free-standing rutile (P42/mnm) TiO2(110) slab with 6 cation layers, p(2×1), clean surfaces, 2 substitutional Nd at Ti sites with 1 O vacancy per 38 Å² cell, dopants in the middle of the film by r2SCAN+rVV10 (remark: not checked against measurements; the k-mesh can miss a band edge; 4f levels left out) => ionization potential (IP) at the face with the higher vacuum level 7.87 eV, depth of the valence band maximum below the lower of the two surface vacuum levels 7.42 eV, EA (higher-vacuum-level surface) 5.66 eV, electron affinity (E_vac − EC), lower-E_vac surface 5.20 eV, calculated band gap (counting any surface states) 2.2 eV
zinc blende GaN with P on 4.17% of the anion sites, stress-free, Ga48P2N46 cell by DFT-r2SCAN (remark: not checked against measurements) => cell parameter a 4.538 angstrom
SiClF* ⟶ SiF* + Cl* on the Si-terminated ZrSi2(021) surface (c < a < b) by r2SCAN+rVV10//rev-vdW-DF2 (remark: the same calculation in rev-vdW-DF2 missed its lab check; the barrier may be too low, as DFT didn't follow the whole path; the saddle is mainly another motion than the bond's breaking) => forward activation barrier from the adsorbed reactant 0.37 eV
amorphous phase of In-Ga-Zn-O with 3:2:1 cation stoichiometry, O atom (neighbours Ga at 1.85 Å (which has 5 O), In at 2.11 Å (6 O), In at 2.20 Å (6 O)), pristine structure from quench run 7, 1 eV line broadening, absolute energy scale set by the measured peak of ZnO by LAK with a full core hole on r2SCAN geometries (remark: not checked against measurements; a learned potential made the glass) => O K-edge XANES peak height (absolute cross section, peak 1 of 3) 0.80 Mb, O K-edge absorption cross section at the 2nd of 3 peaks 0.69 Mb, oxygen K-edge X-ray absorption cross section at peak 3 of 3 0.74 Mb
wurtzite AlN (P63mc), Be on Al's site next to Hf on Al's site, charge -1, spin 1/2, about C1 symmetry, nucleus: Al with 4 N at 1.87 to 1.90 Å, 5.36 Å from the atom with the most spin by DFT-HSE06 (remark: the isotropic part lacks core polarization) => principal ²⁷Al hyperfine coupling of smallest magnitude 17.2 MHz, intermediate-magnitude principal component of A(²⁷Al) 17.3 MHz, ²⁷Al principal hyperfine constant Aii (largest in magnitude) 20.0 MHz
Hf(NH3)F4* dissociation to Hf(NH2)F4* + H* on the HfN(100) surface exposing both Hf and N by rev-vdW-DF2 (remark: this method missed its lab check) => forward activation barrier from the adsorbed reactant 1.08 eV
amorphous phase of In-Ga-Zn-O with 1:4:1 cation stoichiometry, Ga atom (bonded to 5 O; 3.28 Å from the defect) at interstitial H (charge -1; as H on metal; nearest metals Ga at 1.7 Å, Zn at 1.9 Å, Ga at 2.5 Å, Ga at 2.6 Å and Ga at 3.2 Å) by LAK on r2SCAN geometries (remark: such values missed their lab check; a learned potential made the glass; usually not the lowest form at this charge) => ⁷¹Ga quadrupolar coupling constant C_Q -16.1 MHz
amorphous phase of In-Ga-Zn-O with 1:2:1 cation stoichiometry, Ga atom (with a share of the trapped electrons; neighbours O at 1.85, 1.92 and 1.97 Å; nearest metal Zn at 2.44 Å; 1.44 Å from the defect) at an O vacancy with one H 2.4 Å away (charge -1; as H on metal; the missing O was bonded to 3 Ga; the metals nearest to the vacant site are Ga at 1.4 Å, Zn at 2.0 Å, Ga at 2.3 Å, Zn at 3.0 Å and Ga at 3.2 Å) by DFT-r2SCAN (remark: not checked against measurements; a learned potential made the glass; metals trap two of the electrons, and in HSE06 such forms are almost never as stable as charge +1; without the cell's charged background, about 0.2 eV higher per unit of positive charge; with the core hole its sign may differ) => initial-state ΔBE(Ga 1s) vs. the Ga mean in the defect-free film -0.15 eV, initial-state ΔBE(Ga 1s) vs. the same atom without the defect -0.05 eV
aqueous cleavage of the Hf-O bond of Hf(OH)3-OSi(OH)3 (a cluster model of a silicate of Hf) by acid hydrolysis with H3O⁺, hydrolytic pathway, 1 M etchant, 3 added explicit waters by PBE0-D3(BJ)/SMD//B3LYP-D4 (remark: this method missed its lab check; the change with temperature is unreliable; the metal has fewer neighbors than in many solids, so may react far more easily than its film; the metal may hold too few waters; ωB97M-V's barriers on metals are below measured ones; forms with a further bridge, which can be much lower, were left out) => common logarithm of the transition-state theory (TST) rate per bond per second in 1 molar etchant at 80 °C 3.8, common logarithm of the transition-state theory (TST) rate per bond per second in 1 molar etchant at 160 °C 5.2
amorphous HfOF2, reaction Hf* + PMe3(g) → Hf(PMe3)* at a top Hf atom (originally bonded to 6 F), 1.39 nm² surface cell by r2SCAN+rVV10 (remark: not checked against measurements; one site of one small amorphous model) => reaction energy ΔE for taking up the ligand -1.30 eV
non-crystalline In-Zn oxide of metal composition In:Zn = 1:5, Zn atom (neighbours O at 1.95, 1.97, 2.06 and 2.16 Å; nearest metal Zn at 2.55 Å; 3.5 Å from the defect) at an O vacancy holding one H (charge 0; as H on metal; the missing O was bonded to 1 In and 3 Zn; nearest metals Zn at 1.7 Å, Zn at 2.0 Å, Zn at 2.2 Å, In at 2.7 Å and Zn at 3.2 Å) by LAK on r2SCAN geometries (remark: a learned potential made the glass) => atomic s spin population ρs in the PAW sphere 0.004 electrons, p-orbital spin population in the atom's PAW sphere 0.010 electrons, d spin density integrated over the atom's PAW sphere 0.017 electrons
titanium nitride TiN (Fm-3m), freestanding 1.06 nm thick membrane with (100) surface orientation, made, 5-atomic-layer slab, ordered N adsorption on the top side at a coverage of 5.6 × 10¹⁴ atoms/cm², conduction along [011] at 300 K by DFT-r2SCAN (remark: not checked against measurements; the adsorbed layer is unstable against desorbing as molecules) => ballistic Landauer conductance per width 14.7 G₀/nm, area-normalized ballistic conductance 1.07 ×10¹⁵ S/m², ballistic conductance per unit area normalised by its bulk value 0.854, ratio of electrical conductivity to that of the bulk for a common constant relaxation time 0.722, ballistic conductance normalized to the clean-film value in the same crystallographic direction 0.839